First-principles data

[HISS] cubic scandium(III) oxide, aluminum substituting for scandium, on the Sc site with 6 O neighbours at a mean 2.12 Å, net spin 1 μB at charge +1 and 0 μB at charge 0, in a metastable form at charge +1 (remark: from an extrapolated curve; such barriers missed their lab check, and real ones can be far lower): classical barrier for hole capture at charge state 0 (configuration-coordinate diagram) = 0.07 eV, hole capture barrier from Marcus theory (initial charge state 0) = 0.08 eV